Computed values

formula, symmetry, method, refractive index along the a axis at 589 nm, "n (λ = 589 nm, E at 3° to c)", refractive index at 589 nm nearly normal to the ac plane
O₈Sb₃Ta, P1, r2SCAN shifted to the HSE06 gap, 2.20, 2.28, 2.32